DFT results

MgGeF6 (space group Fm-3m)
functional: DFT-r2SCAN
per-atom electron population of the occupied Ge(4s) states: 0.5
centre of gravity of the occupied Ge 4s states with respect to the top of the valence band: -6.91 eV
per-atom electron population of the occupied Ge(4p) states: 0.7
centre of gravity of the occupied Ge 4p states with respect to the top of the valence band: -3.97 eV
per-atom electron population of the occupied F(2p) states: 5.7
centre of gravity of the occupied F 2p states with respect to the top of the valence band: -1.72 eV

Ba5Nb2O9(O2) (space group C2/c)
functional: DFT-r2SCAN
per-atom electron population of the occupied Ba(5p) states: 5.9
centre of gravity of the occupied Ba 5p states with respect to the top of the valence band: -11.36 eV
per-atom electron population of the occupied Nb(4d) states: 2.6
centre of gravity of the occupied Nb 4d states with respect to the top of the valence band: -3.89 eV
per-atom electron population of the occupied O(2p) states: 5.0
centre of gravity of the occupied O 2p states with respect to the top of the valence band: -2.50 eV